Relaxed structures from a DFT study of Si on Hf's site near the interface of amorphous HfO2 on amorphous In3GaZn2O8

They can include metastable forms and reference structures, such as a clean host or a free molecule. Learned potentials proposed many of the starting structures, and made any amorphous part.

A periodic cell (Ga10Hf39In30O160SiZn20, charge -1, net moment 1 μB), relaxed in r2SCAN:
260
Lattice="11 0 0 0 11 0 0 0 26.6804" pbc="T T T"
O 4.353 5.667 0.349
In 1.72 9.201 0.274
O 5.063 10.952 0.502
Ga 0.855 4.046 0.71
O 3.479 8.208 0.721
In 9.635 1.813 0.934
O 10.5 5.339 0.886
Zn 5.079 1.828 1.072
O 0.395 7.739 1.122
O 6.999 5.261 1.429
Zn 6.907 7.355 1.417
O 7.403 9.618 1.476
O 8.854 7.303 1.571
In 9.616 9.348 1.79
O 0.56 2.577 1.866
O 0.703 10.176 1.889
In 1.859 0.927 2.021
O 1.936 5.006 1.975
In 4.862 9.473 1.975
In 3.659 6.456 2.124
Zn 7.236 0.376 2.311
In 8.88 5.235 2.34
O 3.566 2.132 2.395
Ga 0.731 6.414 2.399
O 9.242 0.371 2.458
O 6.417 2.236 2.501
Zn 5.923 4.087 2.475
O 9.134 3.169 2.751
O 5.389 7.57 2.75
O 3.128 10.377 2.937
Zn 3.026 3.753 3.319
O 2.112 7.301 3.291
O 4.592 4.985 3.486
O 5.787 10.677 3.545
O 10.511 5.871 3.663
In 1.537 9.212 3.722
Zn 4.256 0.841 3.815
O 10.267 9.057 3.883
Zn 7.742 2.425 3.963
In 10.976 3.394 3.979
O 0.7 1.278 4.222
O 7.88 5.611 4.235
In 9.957 0.11 4.502
In 5.767 6.569 4.672
In 9.242 7.356 4.686
O 1.85 3.901 4.817
O 8.011 0.683 4.934
O 7.279 8.08 4.896
In 6.646 9.934 5.342
O 3.507 1.363 5.461
O 7.03 3.1 5.667
O 9.777 3.663 5.652
O 3.842 6.913 5.689
O 1.855 9.267 5.776
Ga 8.073 4.653 5.862
In 1.538 1.25 6.206
In 2.596 5.271 6.216
O 6.305 5.506 6.383
O 4.745 9.722 6.355
O 10.679 0.084 6.51
Ga 3.366 8.467 6.549
O 9.89 7.972 6.562
Ga 4.25 0.436 6.882
In 7.627 1.447 6.942
Zn 5.48 3.604 6.876
Zn 0.317 9.209 6.973
O 7.47 10.376 7.223
O 5.561 1.588 7.424
O 8.807 5.35 7.448
O 3.797 4.234 7.513
O 0.999 5.569 7.47
In 10.558 4.015 7.672
O 2.724 0.356 7.886
O 0.841 2.303 7.926
Ga 9.128 7.092 7.944
O 9.053 2.352 8.1
Zn 6.367 6.085 8.187
O 2.868 8.113 8.303
In 10.311 0.612 8.557
O 6.317 4.109 8.817
O 7.521 7.589 8.767
O 0.494 9.793 8.861
Zn 1.456 6.758 8.966
In 7.018 9.717 9.113
Zn 2.136 1.977 9.34
O 10.393 7.057 9.298
Zn 5.395 1.329 9.42
In 2.635 9.85 9.503
In 4.299 4.493 9.558
O 4.945 10.397 9.625
O 7.259 1.211 9.744
O 9.05 10.059 9.747
In 7.993 3.371 9.767
O 10.019 4.276 9.807
O 5.268 6.462 9.844
O 3.979 2.473 9.903
O 2.639 5.683 10.235
Ga 10.503 8.832 10.256
O 10.419 1.24 10.518
O 2.301 0.495 10.735
O 1.329 8.046 10.706
Ga 9.775 5.942 10.786
In 6.991 7.109 11.024
In 3.74 7.258 11.074
O 1.642 3.001 11.2
O 7.983 5.294 11.191
O 6.659 9.153 11.198
In 8.528 0.585 11.271
O 9.144 7.692 11.357
In 10.591 3.073 11.581
O 3.516 9.201 11.641
Ga 5.139 10.155 11.594
Zn 0.752 0.422 11.84
O 8.482 2.722 11.787
In 3.542 1.953 11.94
O 4.054 4.114 12.096
In 2.025 4.833 12.106
O 10.791 9.732 12.073
O 10.866 5.293 12.178
O 5.411 0.92 12.273
O 5.374 6.848 12.569
In 1.336 8.394 12.775
Zn 8.049 4.243 12.925
In 9.111 8.835 13.116
O 8.102 10.765 13.107
O 10.795 1.54 13.152
Ga 4.987 5.165 13.239
O 2.547 6.628 13.206
O 2.567 1.03 13.573
O 5.203 9.869 13.689
O 6.403 4.208 13.841
O 10.697 7.576 13.884
O 1.215 3.973 13.961
Zn 5.831 8.068 14.114
Hf 6.339 0.45 14.247
O 7.702 7.808 14.166
Zn 3.38 10.396 14.288
O 9.223 4.631 14.41
Hf 10.958 5.66 14.362
Zn 9.709 0.761 14.641
Hf 1.129 2.1 14.68
O 2.219 8.807 14.682
O 4.294 5.35 14.971
O 5.224 2.017 15.077
Hf 3.117 7.004 15.33
O 8.022 0.581 15.444
O 0.349 10.919 15.416
O 10.405 2.465 15.665
Zn 8.255 6.889 15.698
Hf 5.789 4.011 15.799
O 1.444 5.959 15.824
O 4.814 8.038 15.78
O 2.404 2.398 16.233
O 3.07 10.795 16.216
O 5.788 10.77 16.194
O 9.956 6.045 16.261
O 7.506 2.984 16.353
Hf 9.293 3.963 16.439
O 6.873 5.607 16.412
Hf 1.38 9.749 16.58
Hf 4.283 1.323 16.765
O 7.541 8.136 17.189
Hf 7.745 1.142 17.336
O 4.474 3.552 17.294
O 2.412 7.783 17.292
O 10.733 8.323 17.427
Hf 5.655 9.089 17.391
O 0.18 4.212 17.57
Hf 0.617 6.425 17.68
Hf 2.09 3.361 17.932
O 9.168 10.704 17.888
O 5.929 1.537 18.035
O 9.281 2.162 18.223
O 8.619 4.713 18.237
Hf 7.022 6.081 18.379
Hf 9.058 8.786 18.433
O 1.303 10.641 18.411
O 5.218 7.38 18.462
O 4.048 9.819 18.517
O 3.41 1.873 18.699
O 2.2 5.268 18.719
O 0.852 2.164 18.971
O 6.731 10.06 18.992
Hf 10.541 0.566 19.209
Hf 3.415 7.997 19.224
O 5.933 4.817 19.301
Hf 5.301 2.961 19.414
Hf 10.112 3.673 19.417
O 8.331 7.173 19.549
O 10.665 5.82 19.558
O 1.359 7.675 19.728
Hf 2.765 0.332 19.902
O 10.021 9.483 20.071
O 6.93 2.519 20.426
O 4.863 0.638 20.512
Si 6.02 10.43 20.453
O 9.988 1.854 20.725
Hf 1.514 5.742 20.678
O 3.576 6.549 20.696
O 8.844 4.416 20.812
O 2.813 9.449 20.782
O 0.832 0.081 20.889
O 0.678 3.885 20.958
O 5.336 9.091 21.115
O 4.373 3.568 21.16
Hf 9.287 6.308 21.184
Hf 0.714 9.02 21.241
O 7.277 10.762 21.449
O 2.551 1.697 21.519
O 0.093 6.909 21.93
Hf 0.591 2.018 21.959
Hf 7.487 3.475 22.002
O 8.05 7.611 22.123
Hf 4.391 5.422 22.198
O 6.411 5.202 22.341
O 2.256 5.563 22.569
Hf 3.945 9.041 22.613
Hf 4.215 2.071 22.682
Hf 8.183 9.537 22.665
O 10.209 9.379 22.788
O 1.955 8.499 22.874
O 8.814 5.336 23.124
O 4.212 10.961 23.105
O 6.205 2.314 23.233
O 8.847 2.573 23.289
O 4.825 7.268 23.291
O 4.04 3.983 23.615
O 0.697 0.573 23.683
O 0.481 3.126 23.706
Hf 7.221 6.59 23.809
Hf 1.355 6.804 23.86
O 7.239 8.666 24.24
O 8.628 10.902 24.249
O 3.248 1.78 24.534
Hf 9.777 4.086 24.469
Hf 7.525 1.686 24.701
Hf 10.521 10.202 24.679
O 3.776 9.124 24.848
O 6.136 0.166 24.922
O 10.9 5.835 24.887
O 5.748 5.704 25.007
O 2.805 6.239 25.078
Hf 1.205 1.826 25.243
O 0.567 8.439 25.246
Hf 4.131 0.047 25.259
O 8.113 3.483 25.52
O 8.336 6.347 25.508
Hf 3.913 4.246 25.598
Hf 4.488 7.311 25.623
O 10.652 3.078 26.128
Hf 7.284 9.864 26.082
O 10.847 0.537 26.159
O 9.288 9.127 26.209
O 5.353 3.056 26.298
O 2.202 3.45 26.26
Zn 6.82 4.662 26.303
Hf 10.012 7.062 26.344
O 2.385 0.254 26.473
O 6.059 8.232 26.532
O 7.941 0.927 26.637

A periodic cell (Ga10Hf39In30O160SiZn20), relaxed in r2SCAN:
260
Lattice="11 0 0 0 11 0 0 0 26.6804" pbc="T T T"
In 1.746 9.221 0.274
O 4.373 5.659 0.378
O 5.08 10.995 0.555
Ga 0.857 4.074 0.722
O 3.484 8.216 0.773
In 9.633 1.855 0.922
O 10.525 5.379 0.938
Zn 5.091 1.874 1.104
O 0.414 7.773 1.153
O 7.016 5.277 1.443
Zn 6.92 7.366 1.42
O 7.409 9.643 1.503
O 8.866 7.337 1.61
In 9.624 9.387 1.791
O 0.573 2.602 1.889
O 0.706 10.205 1.893
In 1.878 0.95 1.983
O 1.948 5.027 1.992
In 4.873 9.483 1.991
In 3.66 6.472 2.143
Zn 7.234 0.412 2.303
O 3.575 2.151 2.416
In 8.891 5.259 2.354
Ga 0.735 6.429 2.419
O 9.246 0.41 2.462
O 6.436 2.275 2.516
Zn 5.936 4.123 2.498
O 9.148 3.194 2.759
O 5.4 7.581 2.767
O 3.128 10.397 2.936
Zn 3.029 3.774 3.316
O 2.112 7.311 3.324
O 4.598 5.001 3.507
O 5.785 10.706 3.553
O 10.511 5.904 3.688
In 1.533 9.231 3.696
Zn 4.237 0.846 3.832
O 10.265 9.089 3.887
Zn 7.763 2.444 3.971
In 10.99 3.392 3.98
O 0.696 1.286 4.243
O 7.881 5.625 4.242
In 9.951 0.134 4.498
In 5.77 6.584 4.68
In 9.238 7.378 4.669
O 1.85 3.935 4.804
O 8.009 0.695 4.933
O 7.282 8.098 4.894
In 6.64 9.948 5.332
O 3.494 1.365 5.478
O 9.773 3.647 5.636
O 7.031 3.107 5.667
O 3.837 6.924 5.679
O 1.844 9.31 5.75
Ga 8.075 4.657 5.859
In 1.531 1.193 6.217
In 2.597 5.282 6.215
O 4.738 9.727 6.331
O 6.306 5.515 6.38
O 10.655 0.066 6.503
O 9.89 7.961 6.549
Ga 3.349 8.485 6.519
Ga 4.247 0.432 6.894
In 7.617 1.446 6.942
Zn 5.48 3.605 6.87
Zn 0.312 9.196 6.964
O 7.459 10.375 7.209
O 5.557 1.587 7.416
O 8.816 5.339 7.435
O 3.804 4.246 7.501
O 0.993 5.555 7.46
In 10.559 3.996 7.663
O 2.719 0.325 7.887
O 0.836 2.28 7.909
Ga 9.121 7.082 7.929
O 9.053 2.34 8.08
Zn 6.351 6.078 8.189
O 2.834 8.111 8.253
In 10.295 0.598 8.55
O 7.514 7.579 8.743
O 6.317 4.097 8.803
O 0.478 9.785 8.842
Zn 1.454 6.747 8.955
In 7.012 9.7 9.098
Zn 2.119 1.954 9.337
O 10.385 7.048 9.282
Zn 5.402 1.319 9.422
In 2.627 9.813 9.507
In 4.3 4.477 9.555
O 4.962 10.387 9.598
O 7.268 1.207 9.73
O 9.036 10.049 9.724
In 7.992 3.354 9.758
O 10.009 4.253 9.788
O 5.257 6.45 9.844
O 3.974 2.454 9.883
O 2.636 5.666 10.21
Ga 10.484 8.82 10.231
O 10.405 1.228 10.505
O 2.294 0.467 10.724
O 1.339 8.051 10.667
Ga 9.754 5.92 10.756
In 6.978 7.09 11.02
In 3.73 7.219 11.111
O 1.631 2.969 11.154
O 7.965 5.269 11.17
O 6.67 9.137 11.186
In 8.523 0.568 11.273
O 9.121 7.666 11.337
In 10.585 3.049 11.594
O 3.539 9.183 11.599
Ga 5.153 10.139 11.581
Zn 0.736 0.392 11.814
O 8.474 2.704 11.776
In 3.544 1.93 11.921
O 10.76 9.704 12.029
O 4.062 4.096 12.076
In 2.018 4.792 12.066
O 10.856 5.276 12.13
O 5.415 0.903 12.255
O 5.375 6.832 12.575
In 1.307 8.373 12.738
Zn 8.019 4.215 12.907
O 10.764 1.477 13.136
O 2.535 6.594 13.133
In 9.094 8.808 13.101
O 8.089 10.745 13.106
Ga 4.969 5.147 13.248
O 2.582 1.007 13.55
O 5.22 9.857 13.687
O 10.688 7.543 13.846
O 1.164 3.89 13.866
O 6.406 4.235 13.871
Zn 5.822 8.053 14.117
O 7.694 7.806 14.186
Hf 6.347 0.446 14.252
Hf 10.931 5.607 14.294
Zn 3.379 10.373 14.251
O 9.233 4.543 14.372
Hf 1.11 2.032 14.642
O 2.243 8.802 14.577
Zn 9.725 0.683 14.694
O 4.293 5.36 14.972
O 5.217 2.038 15.065
Hf 3.047 6.99 15.29
O 0.402 10.872 15.377
O 8.017 0.562 15.459
O 10.416 2.41 15.682
O 1.439 5.799 15.723
Hf 5.801 4.041 15.825
Zn 8.251 6.954 15.755
O 4.784 8.027 15.797
O 2.435 2.39 16.157
O 9.944 6.044 16.187
O 3.111 10.728 16.216
O 5.78 10.781 16.198
O 7.496 2.984 16.362
Hf 9.285 3.928 16.405
O 6.875 5.647 16.452
Hf 1.411 9.701 16.613
Hf 4.242 1.323 16.697
O 2.23 7.762 17.051
O 7.538 8.268 17.216
O 4.437 3.695 17.342
Hf 5.575 9.061 17.329
Hf 7.747 1.084 17.373
O 0.131 4.198 17.524
O 10.726 8.293 17.469
Hf 0.613 6.393 17.559
Hf 2.035 3.393 17.835
O 9.324 10.714 17.788
O 5.867 1.66 17.944
O 8.684 4.75 18.211
O 9.243 2.17 18.257
Hf 7.082 6.073 18.428
Hf 9.104 8.83 18.447
O 1.344 10.68 18.408
O 5.369 7.385 18.546
O 3.368 1.932 18.642
O 2.13 5.25 18.638
O 4.116 9.776 18.585
O 0.839 2.228 18.966
O 6.969 10.624 18.952
Hf 10.568 0.608 19.186
Hf 5.172 2.992 19.293
Hf 10.103 3.717 19.418
O 6.202 4.652 19.399
O 10.709 5.898 19.542
O 8.364 7.203 19.552
Hf 3.85 8.057 19.753
Hf 2.76 0.377 19.892
O 1.676 7.762 19.934
O 10.066 9.537 20.086
Si 6.441 0.442 20.287
O 6.944 2.06 20.289
O 4.838 0.797 20.495
Hf 1.566 5.781 20.636
O 3.684 6.116 20.564
O 9.974 1.885 20.724
O 8.757 4.423 20.823
O 0.849 0.167 20.879
O 0.631 3.947 20.982
O 2.855 9.68 20.982
Hf 9.319 6.331 21.208
O 5.037 8.479 21.226
O 4.824 3.519 21.284
Hf 0.781 9.076 21.288
O 2.573 1.848 21.472
O 7.117 10.744 21.57
Hf 7.257 3.45 21.835
Hf 0.586 2.081 21.927
O 0.125 6.97 21.922
O 8.045 7.65 22.102
Hf 4.438 5.49 22.307
O 6.484 5.254 22.418
O 2.292 5.649 22.564
Hf 4.193 2.081 22.709
Hf 8.2 9.55 22.664
Hf 3.929 9.118 22.757
O 10.223 9.404 22.808
O 1.971 8.541 22.958
O 4.259 0.039 23.169
O 6.188 2.27 23.216
O 8.675 2.773 23.192
O 8.954 5.529 23.158
O 4.74 7.269 23.47
O 4.005 4.003 23.621
O 0.729 0.595 23.689
O 0.405 3.134 23.706
Hf 7.301 6.62 23.854
Hf 1.357 6.815 23.882
O 8.665 10.986 24.217
O 7.311 8.695 24.265
Hf 9.738 4.146 24.45
O 3.236 1.829 24.586
Hf 7.529 1.716 24.675
Hf 10.538 10.24 24.68
O 10.93 5.85 24.947
O 6.16 0.185 24.96
O 5.79 5.71 25.034
O 3.779 9.194 24.965
O 2.788 6.24 25.136
Hf 1.188 1.874 25.243
Hf 4.156 0.121 25.328
O 0.572 8.468 25.276
O 8.144 3.47 25.559
Hf 3.908 4.251 25.617
O 8.37 6.326 25.569
Hf 4.496 7.306 25.656
O 10.659 3.135 26.144
Hf 7.301 9.895 26.114
O 10.853 0.582 26.165
O 9.301 9.164 26.229
O 5.361 3.051 26.292
O 2.208 3.465 26.294
Zn 6.832 4.654 26.32
Hf 10.047 7.09 26.375
O 2.39 0.296 26.529
O 6.072 8.258 26.549
O 7.953 0.944 26.647

A periodic cell (Ga10Hf39In30O160SiZn20), relaxed in r2SCAN:
260
Lattice="11 0 0 0 11 0 0 0 26.6804" pbc="T T T"
In 1.722 9.198 0.268
O 4.364 5.674 0.36
O 5.062 10.968 0.519
Ga 0.867 4.048 0.715
O 3.478 8.213 0.733
In 9.649 1.815 0.935
O 10.516 5.348 0.907
Zn 5.085 1.842 1.073
O 0.39 7.757 1.138
O 7.012 5.267 1.436
Zn 6.913 7.356 1.421
O 7.411 9.62 1.484
O 8.858 7.308 1.599
In 9.618 9.357 1.788
O 0.581 2.579 1.885
O 0.706 10.191 1.892
In 1.889 0.927 1.967
O 1.944 5.014 1.978
In 4.873 9.473 1.968
In 3.658 6.467 2.126
Zn 7.232 0.397 2.269
In 8.889 5.236 2.348
O 3.575 2.136 2.401
Ga 0.73 6.417 2.4
O 9.243 0.381 2.466
O 6.426 2.254 2.505
Zn 5.919 4.098 2.46
O 9.149 3.172 2.763
O 5.389 7.575 2.762
O 3.131 10.382 2.929
Zn 3.03 3.761 3.307
O 2.108 7.306 3.296
O 4.598 4.99 3.487
O 5.79 10.693 3.537
O 10.511 5.888 3.671
In 1.535 9.221 3.698
Zn 4.245 0.835 3.822
O 10.265 9.072 3.886
Zn 7.744 2.425 3.966
In 10.99 3.381 3.983
O 0.688 1.278 4.25
O 7.887 5.616 4.242
In 9.948 0.117 4.503
In 5.769 6.572 4.672
In 9.239 7.362 4.671
O 1.854 3.929 4.798
O 8.008 0.687 4.941
O 7.282 8.09 4.886
In 6.64 9.941 5.326
O 3.494 1.352 5.467
O 9.784 3.655 5.644
O 7.037 3.1 5.672
O 3.833 6.918 5.676
O 1.841 9.297 5.752
Ga 8.079 4.65 5.861
In 1.532 1.187 6.218
In 2.598 5.273 6.216
O 4.738 9.722 6.328
O 6.307 5.512 6.379
O 10.655 0.059 6.511
Ga 3.35 8.478 6.523
O 9.892 7.95 6.55
Ga 4.25 0.429 6.888
Zn 5.486 3.605 6.88
In 7.621 1.441 6.953
Zn 0.311 9.19 6.971
O 7.451 10.37 7.211
O 5.556 1.587 7.416
O 8.813 5.334 7.444
O 3.808 4.248 7.509
O 1.001 5.554 7.468
In 10.564 3.998 7.668
O 2.722 0.325 7.884
O 0.841 2.279 7.915
Ga 9.128 7.076 7.938
O 9.059 2.343 8.089
Zn 6.356 6.08 8.189
O 2.835 8.114 8.261
In 10.306 0.601 8.559
O 6.318 4.103 8.811
O 7.522 7.579 8.752
O 0.484 9.785 8.85
Zn 1.457 6.75 8.967
In 7.013 9.702 9.103
Zn 2.127 1.961 9.342
O 10.392 7.048 9.289
Zn 5.397 1.323 9.424
In 2.627 9.822 9.511
In 4.297 4.487 9.565
O 4.954 10.391 9.604
O 7.265 1.215 9.723
O 9.043 10.054 9.733
In 7.997 3.371 9.762
O 10.023 4.266 9.798
O 5.266 6.455 9.848
O 3.974 2.464 9.888
O 2.638 5.681 10.232
Ga 10.497 8.826 10.251
O 10.417 1.231 10.515
O 2.297 0.481 10.726
O 1.323 8.051 10.693
Ga 9.778 5.934 10.779
In 6.995 7.099 11.024
In 3.749 7.228 11.119
O 1.642 2.992 11.188
O 7.987 5.285 11.179
O 6.659 9.141 11.183
In 8.521 0.582 11.264
O 9.144 7.686 11.348
In 10.591 3.064 11.582
O 3.523 9.189 11.607
Ga 5.142 10.145 11.584
Zn 0.754 0.416 11.844
O 8.48 2.717 11.778
In 3.542 1.944 11.931
O 4.059 4.112 12.076
In 2.022 4.821 12.102
O 10.786 9.726 12.065
O 10.866 5.282 12.169
O 5.41 0.912 12.253
O 5.395 6.835 12.575
In 1.329 8.385 12.768
Zn 8.047 4.233 12.923
O 10.793 1.536 13.149
In 9.111 8.83 13.112
O 8.092 10.755 13.092
Ga 4.99 5.151 13.239
O 2.574 6.631 13.17
O 2.565 1.023 13.561
O 5.199 9.862 13.675
O 6.402 4.19 13.837
O 10.697 7.563 13.87
O 1.216 3.968 13.952
Zn 5.837 8.068 14.121
Hf 6.338 0.443 14.245
O 7.707 7.804 14.164
Zn 3.379 10.391 14.287
O 9.22 4.62 14.406
Hf 10.951 5.649 14.36
Zn 9.713 0.763 14.647
Hf 1.133 2.092 14.682
O 2.22 8.799 14.667
O 4.293 5.345 14.965
O 5.222 2.008 15.072
Hf 3.122 7.005 15.329
O 8.022 0.573 15.435
O 0.357 10.92 15.41
O 10.41 2.464 15.663
Zn 8.252 6.887 15.702
Hf 5.791 4.005 15.799
O 1.443 5.961 15.812
O 4.816 8.035 15.781
O 2.407 2.394 16.232
O 3.071 10.788 16.212
O 5.79 10.762 16.188
O 7.507 2.976 16.35
O 9.954 6.038 16.257
Hf 9.291 3.958 16.442
O 6.874 5.6 16.413
Hf 1.38 9.746 16.582
Hf 4.285 1.317 16.765
O 7.542 8.132 17.191
Hf 7.748 1.136 17.332
O 4.479 3.545 17.293
O 2.414 7.779 17.287
O 10.734 8.317 17.425
Hf 5.658 9.087 17.396
O 0.18 4.21 17.57
Hf 0.618 6.419 17.675
Hf 2.09 3.358 17.932
O 9.17 10.699 17.888
O 5.932 1.529 18.034
O 9.283 2.159 18.22
O 8.619 4.708 18.241
Hf 7.02 6.077 18.381
Hf 9.061 8.781 18.435
O 1.303 10.64 18.409
O 5.218 7.377 18.463
O 4.047 9.817 18.52
O 3.412 1.87 18.7
O 2.2 5.265 18.719
O 0.853 2.163 18.975
O 6.732 10.055 18.996
Hf 10.541 0.564 19.21
Hf 3.416 7.993 19.224
O 5.933 4.812 19.306
Hf 5.304 2.955 19.414
Hf 10.111 3.671 19.419
O 10.666 5.819 19.56
O 8.329 7.17 19.553
O 1.362 7.674 19.73
Hf 2.768 0.329 19.903
O 10.025 9.479 20.073
O 6.933 2.513 20.429
O 4.865 0.637 20.517
Si 6.023 10.429 20.458
O 9.987 1.853 20.727
Hf 1.515 5.742 20.678
O 3.577 6.547 20.699
O 8.849 4.416 20.825
O 2.814 9.447 20.787
O 0.834 0.082 20.89
O 0.68 3.884 20.963
O 5.339 9.091 21.123
O 4.382 3.564 21.167
Hf 9.289 6.31 21.183
Hf 0.716 9.019 21.243
O 2.555 1.695 21.524
O 7.279 10.762 21.455
O 0.095 6.909 21.934
Hf 0.594 2.02 21.954
Hf 7.486 3.471 22.002
O 8.052 7.613 22.131
Hf 4.394 5.419 22.197
O 6.415 5.203 22.349
O 2.259 5.562 22.574
Hf 3.946 9.042 22.615
Hf 4.219 2.07 22.684
Hf 8.181 9.538 22.673
O 10.207 9.384 22.796
O 1.955 8.5 22.882
O 8.82 5.343 23.138
O 4.222 10.961 23.115
O 6.208 2.314 23.247
O 8.844 2.576 23.3
O 4.821 7.27 23.302
O 4.044 3.984 23.622
O 0.703 0.572 23.689
O 0.481 3.126 23.712
Hf 7.228 6.589 23.811
Hf 1.359 6.802 23.86
O 7.24 8.664 24.255
O 8.626 10.902 24.268
O 3.249 1.778 24.541
Hf 9.779 4.089 24.473
Hf 7.527 1.693 24.712
Hf 10.526 10.207 24.679
O 6.141 0.168 24.94
O 10.904 5.839 24.901
O 3.769 9.128 24.862
O 5.754 5.71 25.014
O 2.807 6.24 25.092
Hf 1.208 1.836 25.237
Hf 4.138 0.05 25.263
O 0.569 8.442 25.254
O 8.129 3.481 25.542
O 8.337 6.352 25.528
Hf 3.919 4.254 25.602
Hf 4.491 7.314 25.621
O 10.665 3.089 26.146
Hf 7.292 9.861 26.084
O 10.854 0.547 26.166
O 9.296 9.13 26.224
O 5.364 3.069 26.308
O 2.217 3.444 26.276
Zn 6.834 4.674 26.303
Hf 10.018 7.064 26.351
O 2.391 0.256 26.49
O 6.05 8.247 26.555
O 7.942 0.931 26.664
